Simulation summary

compound & symmetry & case & experiment & method & result \\
\hline
RbKNiF$_6$ & F$\bar{4}$3m & - & - & rSCAN & conduction-band effective mass 3.10 m₀ \\
In6AlGaP8 & Pm & - & - & PBE+D4 & conduction-band effective mass 0.09 m₀ \\
LuBi$_2$O$_4$Cl & P4/mmm & neutral vacant chlorine site (Va$_\text{Cl}$), 32-atom cell & - & DFT (PBE) & average outward relaxation of the first-neighbor shell around the defect 0.004 Å; maximum host-atom displacement 0.020 Å \\
W$_2$MoSi$_6$ & C2/m & (100) surface, 11.8 Å film & - & DFT (PBE) & γ$_{surf}$ 2.41 J m-2 \\
YSc$_3$Al$_2$N$_6$ & C2 & - & - & DFT (PBE) & average distance from Sc to its 6 nearest neighbors 2.247 Å; average distance from Y to its 6 nearest neighbors 2.324 Å \\
zinc-blende NbN & - & (110) surface, 10.1 Å film & NbN (phase not stated): work function = 3.92 eV & DFT (PBE) & vacuum work function 4.22 eV \\
Nb$_3$Te$_4$ & P6$_3$/m & (0001) surface, 7.3 Å film & - & optB88-vdW & vacuum work function 4.65 eV \\
C15 CaAl$_2$ & Fd$\bar{3}$m & neutral carbon interstitial (C$_\text{i}$), 24-atom cell & - & DFT (PBE) & density of states within about 0.4 eV of the Fermi energy 0.430 states/eV per atom \\